* Mo3Al (#223), one F atom captured by the Al monovacancy, fluorine with 5 Mo in its first coordination shell: r²SCAN (remark: rough, from a coarse k-mesh) relaxation volume -0.4 Å³
* pentatitanium trisilicide (#193), substitutional C impurity at the Si site (C_Si): RPBE + defect scattering theory (remark: not checked against measurements; only the initial slope, as a whole at.% may add far less) residual resistivity in the dilute limit (averaged over directions) 18.3 μΩ cm per at.%
* indium gallium zinc oxide (#10), vacancy–Al complex (V_Zn–Al_Ga), row-ordered Ga/Zn, q = -1, S = 1/2, approximately C1 symmetry: r2SCAN on HSE06 geometries (remark: this charge is never the stable one) net spin on all the Al atoms 0.00 electrons, net spin on all the Ga atoms -0.02 electrons, net spin on all the In atoms 0.00 electrons, net spin on all the O atoms 1.00 electrons, net spin on all the Zn atoms 0.02 electrons
* beta-Ga2O3 (C2/m), W on Ga's site, on the Ga site with 6 O neighbours at a mean 2.00 Å, net spin 0 μB at charge +3 and 1 μB at charge +2: DD-r2SCAN (remark: the host also self-traps holes; such barriers missed their lab check, and real ones can be far lower) classical capture barrier from the configuration-coordinate curves (hole capture at charge +2) 0.41 eV, Marcus capture barrier (hole capture at charge +2) 0.34 eV
* NMe3 adsorbed on hydroxylated monoclinic ZrO2(-111), with 4.5 bridging OH per nm², non-dissociative adsorption, θ = 0.75 nm⁻²: r2SCAN+rVV10 (remark: not checked against measurements) adsorption energy (negative if bound) -1.15 eV
* the reaction CCCC* → CCC* + C* on Si-terminated PtSi(011) (axes b < a < c): rev-vdW-DF2 (remark: the surface itself rearranges) C-C distance in the transition state (breaking bond) 2.02 Å, magnitude of the transition state's imaginary frequency (rigid slab) 366 cm-1, net Bader charge on the adsorbate in the transition state -2.92 e, zero-point correction to the forward barrier -0.07 eV
* NH2 adsorbed on H-terminated 4H-SiC(0001), with one H on each top Si atom, non-dissociative adsorption, θ = 1.02 nm⁻²: r2SCAN+rVV10 (remark: at best metastable, as a reacted form is lower in r2SCAN+rVV10) shortest nonbonded distance from adsorbate N to surface H 2.33 Å, largest change in N-H bond length on adsorption 0.001 Å
* isolated neutral He–As atom pair, projectile: He, target: As at rest, energy: lab frame, scattering: classical, potential: repulsive part, state: lowest found: scalar-relativistic r2SCAN (remark: not checked against measurements) nuclear stopping cross section (at 105 eV) 13.9 eV Å², nuclear stopping cross section (at 316 eV) 20.1 eV Å², nuclear stopping cross section (at 1053 eV) 25.0 eV Å², nuclear stopping cross section (at 3160 eV) 27.1 eV Å²
* diarsenic triselenide (#12), Si at an interstitial site (Si_i): r2SCAN+rVV10 with HSE06 band edges (remark: a lower state may be missing; a charge may not be stable; this method missed its lab check) transition level above valence band (+2/+1) 0.78 eV, transition level below conduction band (+2/+1) 0.28 eV, transition level above valence band (+1/0) 0.81 eV, transition level below conduction band (+1/0) 0.26 eV
* isolated neutral Ti–V atom pair, most stable electronic state found within the spin-unrestricted approach: scalar-relativistic r2SCAN expectation value of S² (1.8 Å apart) 3.88
* wurtzite GaN with Fe on 25% of the cation sites, stress-free, one quasi-random Ga36Fe12N48 cell: r2SCAN+rVV10 (remark: the gap is narrow, which makes responses unsure; an electronic state is unsure) effective polar phonon frequency (perpendicular to c) 539 cm-1, effective polar phonon frequency (along c) 511 cm-1
* gaseous LaI3⁻, doublet, anion of: lanthanum triiodide: ωB97X-D3(BJ) La-I distance (center to ligand) 2.988 Å, I-La-I angle 120 degrees
* amorphous Si3N4 film surface with NH2 and NH site densities of 4.3 and 4.3 nm⁻², respectively, reaction [CHO2]* + Ru(tmm)(CO)3 → [CHO2]Ru(tmm)(CO)2* + CO (Ru(tmm)(CO)3 = tricarbonyl(trimethylenemethane)ruthenium) at a full inhibitor layer of HCOOH (bound by HCOOH + NH2* → CHO2* + NH3; 4.3 per nm²), less one molecule per cell,, 1.16 nm² supercell: optB88-vdW//r2SCAN+rVV10 (remark: not checked against measurements; its edge-sharing tetrahedra may be unusually reactive; one patch of a glass that a learned potential made; the slab has a lower form) transition-state energy (relative to the separated reactants) 0.78 eV, activation barrier (from the adsorbed state) 1.57 eV, reaction energy (from the separated reactants to the adsorbed products) 0.28 eV, reaction energy (from the separated reactants to the separated products) 0.57 eV
* LuRh3B2 (#191): r²SCAN (remark: not checked against measurements) share of the projected density of states at the Fermi level (Lu s orbitals) 3 %, share of the projected density of states at the Fermi level (Lu d orbitals) 16 %, share of the projected density of states at the Fermi level (Rh s orbitals) 4 %, share of the projected density of states at the Fermi level (Rh p orbitals) 3 %, share of the projected density of states at the Fermi level (Rh d orbitals) 54 %, share of the projected density of states at the Fermi level (B s orbitals) 2 %
* gaseous W(O)Me, name: methyloxotungsten: binary-encounter-Bethe (BEB) theory on Hartree-Fock orbitals with an ωB97M-V threshold (remark: not checked against measurements; Hartree-Fock's electronic state may differ from DFT's) total electron-impact ionization cross section at 10 eV 0.221 Å², total electron-impact ionization cross section at 12 eV 0.600 Å², total electron-impact ionization cross section at 15 eV 1.54 Å², total electron-impact ionization cross section at 20 eV 3.67 Å², total electron-impact ionization cross section at 30 eV 6.45 Å², total electron-impact ionization cross section at 50 eV 8.65 Å²
* Ti-alloyed polar Pca2₁ Hf0.5Zr0.5O2 with Ti on 18.8% of cation sites, zero stress, single Hf13Zr13Ti6O64 SQS, single domain, axis 1 ∥ long axis, axis 3 ∥ P (fluorite reference): GGA-PBEsol (remark: not checked against measurements) piezoelectric constant d33,f of a clamped film (along c) -6.80 pm/V